W (110), bare, reaction Hf(NMe2)4 → C8H23HfN4* + H* (by C-H scission; Hf(NMe2)4 = tetrakis(dimethylamido)hafnium) at a full inhibitor layer of methoxytrimethylsilane (bound by SiMe3(OMe) → SiC4H11O* + ½ H2; 2.7 per nm²), less one molecule per cell,, supercell area 1.48 nm², p_gas = 10 Pa / transition-state theory on rev-vdW-DF2//r2SCAN+rVV10 (remark: not checked against measurements; with estimated vibrations) / log10(k_rev/s⁻¹) at 250 °C: 1.3 / log10 of the reactive uptake coefficient at 250 °C: -7.7
isolated Mo adatom on Ru(0001) with 25% Ti in the top layer / RPBE (remark: not checked against measurements; the added element's arrangement is assumed) / surface migration energy by the hopping mechanism, easiest direction: 1.484 eV
SiMe3(OMe) adsorbed on bare cubic TaN(100), distorted, molecular adsorption, coverage 0.65 nm⁻² / rev-vdW-DF2 (remark: the thin slab distorts; the surface is metastable, as it has a lower form; at best metastable, as a reacted form is lower in r2SCAN+rVV10) / shortest O_ads–Ta_surf bond distance: 2.32 Å
H at an interstitial site in amorphous InGaZnO4 formed by cooling at 3 K/ps, averaged over sites / DD-PBE0 (remark: a learned potential made the glass; leaves out levels buried in the valence band, so may be too shallow) / filled Kohn-Sham level of H relative to the conduction band minimum, charge -1: -2.85 eV
AlH2(hfac)(ads) on Rh(111), hfac: hexafluoroacetylacetonate / detailed balance with unit sticking on optB88-vdW//rev-vdW-DF2 (remark: the same calculation in rev-vdW-DF2 missed its lab check on binding energies; some starts fell apart, so it may be short-lived) / desorption rate constant at 200 °C, log10(k/s⁻¹): -12.1 / desorption rate constant at 300 °C, log10(k/s⁻¹): -6.6 / desorption rate constant at 400 °C, log10(k/s⁻¹): -2.8
Ir (space group Fm-3m), brittle cleavage parallel to the (310) crystallographic plane, stepped cut, 7.19 Å × 7.19 Å cell with a cell angle of 115° / r2SCAN+rVV10 on r2SCAN geometries (remark: not checked against measurements) / ideal work of separation to form two relaxed surfaces in the most favorable configuration found with r2SCAN: 7.48 J m-2
alpha-Zr / PBEsol + Boltzmann transport with electron-phonon scattering / electron-phonon resistivity at 295 K along [100]: 51.7 micro-ohm cm / phonon-limited electrical resistivity along c at 295 K: 41.9 micro-ohm cm / phonon-limited electrical resistivity at 295 K from the direction-averaged conductivity: 48.0 micro-ohm cm / electron mean free path λ at 295 K, from the ρλ product and the phonon-limited resistivity: 2.65 nm
amorphous MoO3 with 4.1 OH/nm² (model of the native oxide on Mo), reaction RuO4 → RuO4 (which only trades O with the surface, and is left with no bond to it), supercell area 1.46 nm², p_gas = 10 Pa / transition-state theory on HSE06-D3(BJ)//r2SCAN+rVV10 (remark: r2SCAN+rVV10 missed its lab check on sticking probabilities; a product has no bond to the surface, and might desorb; an upper limit; from a constrained structure, not a true saddle; one patch of a glass that a learned potential made; with estimated vibrations) / log10(k_rev/s⁻¹) at 250 °C: -0.6
adsorbed CH3CH2CH3 on the Ru/Si-terminated (110) surface of CsCl-type RuSi / optB88-vdW//rev-vdW-DF2 (remark: the same calculation in rev-vdW-DF2 missed its lab check) / adsorbate binding energy (negative = attractive): -0.43 eV / formation energy ΔE_f with respect to gaseous CH4 and H2: 0.91 eV
beta-Si3N4 (space group P63/m), interstitial Ir, net spin 1 μB at charge +2 and 2 μB at charge +1 / DD-r2SCAN (remark: such values missed their lab check) / vertical PL energy, conduction band electron captured by the defect at q = +2: 3.90 eV / vertical photoionization energy for electron emission from charge state +1: 6.21 eV / vertical PL energy, valence band hole captured by the defect at q = +1: 0.74 eV / vertical photoionisation energy for hole release from charge state +2: 3.05 eV
gaseous CoF2Cl, name: chlorodifluorocobalt / PBE0-D3(BJ)//ωB97X-D3(BJ) (remark: not checked against measurements; a ground state's spin is unsure) / adiabatic ionization energy (AIE): 11.85 eV
non-polar orthorhombic (Pbcn) HfO2 with Al on 6.25% of the cation sites, Sc on 6.25% of the cation sites and compensating vacancies on 3.12% of the O sites, stress-free, one quasi-random Hf28Al2Sc2O62 cell / GGA-PBEsol (remark: not checked against measurements) / shortest edge length of the pseudo-cubic unit cell: 4.924 Å / intermediate edge length of the pseudocubic cell: 5.158 Å / longest cell edge in the pseudocubic setting: 5.604 Å
polar orthorhombic (Pca21) Hf0.5Zr0.5O2 with Mn on 6.25% of the cation sites and compensating vacancies on 3.12% of the O sites, stress-free, one quasi-random Hf15Zr15Mn2O62 cell, uniform polarization reversal through the tetragonal structure / r2SCAN+rVV10 / volume per cation site at the transition state: 33.50 Å^3 / calculated E_g (at the transition state): 2.28 eV
an isolated pair of neutral N and Mn atoms, lowest electronic state found, spin-unrestricted / scalar-relativistic r2SCAN / excess of α over β electrons at an interatomic distance of 0.4 Å: 0.00 / excess of α over β electrons at an interatomic distance of 0.45 Å: 0.00 / excess of α over β electrons at an interatomic distance of 0.5 Å: 2 / excess of α over β electrons at an interatomic distance of 0.6 Å: 2 / excess of α over β electrons at an interatomic distance of 0.7 Å: 2 / excess of α over β electrons at an interatomic distance of 0.8 Å: 2
SrAu5 (space group P6/mmm) / GGA-PBEsol (remark: not checked against measurements) / a-axis ρ₀λ figure of merit in the constant-mean-free-path approximation: 19.8 ×10⁻¹⁶ Ω m² / ρ₀λ product along c (constant mean free path approximation): 8.81 ×10⁻¹⁶ Ω m² / directionally averaged resistivity–mean free path product, constant-λ approximation: 14.0 ×10⁻¹⁶ Ω m²
ZrN (space group Fm-3m), vacancy-mediated migration of Zn, replacing nitrogen, with a nitrogen-site vacancy as its partner / optB86b-vdW on r2SCAN geometries (remark: not checked against measurements) / vacancy–solute binding energy, positive for attraction: 0.16 eV